DFT-r2SCAN predicts that Y3NbN4 (Cmmm) has a plasma frequency of 4.60 eV, a rms Fermi velocity of 6.70 ×10⁵ m/s, a resistivity times mean free path of 16.4 ×10⁻¹⁶ Ω m², a lowest plasma frequency of 4.23 eV, a highest plasma frequency of 4.93 eV and a resistivity times mean free path along best axis of 14.7 ×10⁻¹⁶ Ω m².

DFT-r2SCAN gives the zirconium gallium antimonide Zr2GaSb (P21/m) a plasma frequency of 2.83 eV, a rms Fermi velocity of 4.34 ×10⁵ m/s, a resistivity times mean free path of 28.9 ×10⁻¹⁶ Ω m², a lowest plasma frequency of 2.68 eV, a highest plasma frequency of 2.91 eV and a resistivity times mean free path along best axis of 27.6 ×10⁻¹⁶ Ω m².

r2SCAN+rVV10 predicts that the Sr-Ir-Bi compound Sr6IrBi2 (P-62m) has a plasma frequency of 0.53 eV, a rms Fermi velocity of 1.34 ×10⁵ m/s, a resistivity times mean free path of 269 ×10⁻¹⁶ Ω m², a lowest plasma frequency of 0.44 eV, a highest plasma frequency of 0.68 eV and a resistivity times mean free path along best axis of 186 ×10⁻¹⁶ Ω m².

DFT-r2SCAN predicts that the Sc-Zn-Al compound Sc2ZnAl3 (P63/mmc) has a plasma frequency of 3.67 eV, a rms Fermi velocity of 3.71 ×10⁵ m/s, a resistivity times mean free path of 14.4 ×10⁻¹⁶ Ω m², a lowest plasma frequency of 3.60 eV, a highest plasma frequency of 3.80 eV and a resistivity times mean free path along best axis of 13.5 ×10⁻¹⁶ Ω m².

DFT-r2SCAN gives Sc2GaS4 (Fd-3m) a plasma frequency of 2.37 eV, a rms Fermi velocity of 4.05 ×10⁵ m/s and a resistivity times mean free path of 37.4 ×10⁻¹⁶ Ω m².

DFT-r2SCAN gives the Y-Pt compound Y3Pt2 (P4/mbm) a plasma frequency of 2.22 eV, a rms Fermi velocity of 2.95 ×10⁵ m/s, a resistivity times mean free path of 30.9 ×10⁻¹⁶ Ω m², a lowest plasma frequency of 1.92 eV, a highest plasma frequency of 2.72 eV and a resistivity times mean free path along best axis of 19.9 ×10⁻¹⁶ Ω m².

DFT-r2SCAN predicts that SrPdGeN (P4/nmm) has a plasma frequency of 3.39 eV, a rms Fermi velocity of 5.85 ×10⁵ m/s, a resistivity times mean free path of 26.0 ×10⁻¹⁶ Ω m², a lowest plasma frequency of 2.54 eV, a highest plasma frequency of 3.75 eV and a resistivity times mean free path along best axis of 22.3 ×10⁻¹⁶ Ω m².

DFT-r2SCAN predicts that the lanthanum iridium silicide La3Ir4Si4 (Immm) has a plasma frequency of 2.87 eV, a rms Fermi velocity of 3.47 ×10⁵ m/s, a resistivity times mean free path of 22.7 ×10⁻¹⁶ Ω m², a lowest plasma frequency of 1.78 eV, a highest plasma frequency of 3.47 eV and a resistivity times mean free path along best axis of 14.8 ×10⁻¹⁶ Ω m².

DFT-r2SCAN gives SrLaAgSi3 (Fmmm) a plasma frequency of 2.58 eV, a rms Fermi velocity of 3.57 ×10⁵ m/s, a resistivity times mean free path of 28.0 ×10⁻¹⁶ Ω m², a lowest plasma frequency of 2.01 eV, a highest plasma frequency of 3.15 eV and a resistivity times mean free path along best axis of 19.1 ×10⁻¹⁶ Ω m².

r2SCAN+U predicts that Sr3YMn2O8 (Amm2) has a plasma frequency of 2.36 eV, a rms Fermi velocity of 7.27 ×10⁵ m/s, a resistivity times mean free path of 67.8 ×10⁻¹⁶ Ω m², a lowest plasma frequency of 0.34 eV, a highest plasma frequency of 3.00 eV and a resistivity times mean free path along best axis of 42.8 ×10⁻¹⁶ Ω m².

r2SCAN+U predicts that the calcium lanthanum manganese oxide CaLaMn2O6 (P21/m) has a plasma frequency of 2.94 eV, a rms Fermi velocity of 5.30 ×10⁵ m/s, a resistivity times mean free path of 32.0 ×10⁻¹⁶ Ω m², a lowest plasma frequency of 2.69 eV, a highest plasma frequency of 3.09 eV and a resistivity times mean free path along best axis of 29.7 ×10⁻¹⁶ Ω m².

r2SCAN+rVV10 gives Ti5P2Te4 (R-3m) a plasma frequency of 1.82 eV, a rms Fermi velocity of 2.72 ×10⁵ m/s, a resistivity times mean free path of 46.3 ×10⁻¹⁶ Ω m², a lowest plasma frequency of 1.06 eV, a highest plasma frequency of 2.09 eV and a resistivity times mean free path along best axis of 34.4 ×10⁻¹⁶ Ω m².

DFT-r2SCAN gives the Sm-Zn compound SmZn12 (I4/mmm) a plasma frequency of 5.76 eV, a rms Fermi velocity of 10.6 ×10⁵ m/s, a resistivity times mean free path of 16.3 ×10⁻¹⁶ Ω m², a lowest plasma frequency of 5.05 eV, a highest plasma frequency of 6.97 eV and a resistivity times mean free path along best axis of 11.4 ×10⁻¹⁶ Ω m².

DFT-r2SCAN predicts that the Li-Pu-Tl compound LiPu4Tl5 (P4/mmm) has a plasma frequency of 2.44 eV, a rms Fermi velocity of 2.54 ×10⁵ m/s, a resistivity times mean free path of 26.3 ×10⁻¹⁶ Ω m², a lowest plasma frequency of 1.31 eV, a highest plasma frequency of 2.85 eV and a resistivity times mean free path along best axis of 20.0 ×10⁻¹⁶ Ω m².

DFT-r2SCAN predicts that the Rh-Pt-Sn compound Rh2Pt8Sn (C2/m) has a plasma frequency of 3.72 eV, a rms Fermi velocity of 2.76 ×10⁵ m/s, a resistivity times mean free path of 11.4 ×10⁻¹⁶ Ω m², a lowest plasma frequency of 3.36 eV, a highest plasma frequency of 4.19 eV and a resistivity times mean free path along best axis of 8.71 ×10⁻¹⁶ Ω m².

DFT-r2SCAN gives Sr3Zn2Ga (P4/mmm) a plasma frequency of 4.49 eV, a rms Fermi velocity of 6.19 ×10⁵ m/s, a resistivity times mean free path of 16.5 ×10⁻¹⁶ Ω m², a lowest plasma frequency of 3.97 eV, a highest plasma frequency of 4.73 eV and a resistivity times mean free path along best axis of 14.3 ×10⁻¹⁶ Ω m².